Simulation summary

* wurtzite GaN (space group P63mc), Fe on Ga's site next to interstitial Be, charge +2, Cs symmetry: PBEsol at r2SCAN's lattice average distance between the defect Be atom and 3 neighboring N atoms 1.683 Å
* wurtzite aluminium nitride (space group P6$_3$mc), pair made of a Be-on-Al substitution and a N vacancy defect, charge state +2, Cs symmetry: RPBE at r2SCAN's lattice mean bond length d_Be–N from the defect Be to its 3 nearest N atoms (72-atom host supercell, 1×1×1 k-mesh) 1.694 Å